Calculated properties

With HSE06, we obtain for a substitutional silicon impurity at the hafnium site neighboring a substitutional niobium impurity at the hafnium site (Si_Hf–Nb_Hf) in monoclinic HfO2 (P21/c, #14) (charge -2, spin 1/2, about C1 symmetry, nucleus: O with 3 Hf at 2.07 to 2.13 Å, 3.94 Å from the atom with the most spin) (remark: may be spin-contaminated) a net p spin on the atom (in its PAW sphere) of -0.019 electrons.